Task: estimate the HSE06 hybrid DFT result for a platinum-for-titanium substitution (Pt_Ti) in rutile (titanium dioxide) (charge +2, spin 1, about C1 symmetry, nucleus: Pt with 6 O at 1.91 to 1.97 Å, part of the defect, 1.91 Å from the atom with the most spin) (remark: transition-metal guests' couplings missed their lab check; much of the isotropic part may be the PAW potential's error; the orbital term is left out, and may be large).
Answer: isotropic hyperfine interaction a_iso with platinum-195 -482 MHz